Simulation summary

monoclinic W2Ni6Ru intermetallic (C2/m, No. 12) by r2SCAN → average Bader volume per W atom 13.5 Å3, average Bader volume per Ni atom 11.1 Å3, average Bader volume per Ru atom 14.3 Å3
CaZnSi2 (Cmcm) by r2SCAN → average Bader volume per Ca atom 14.0 Å3, average Bader volume per Zn atom 16.2 Å3, average Bader volume per Si atom 22.9 Å3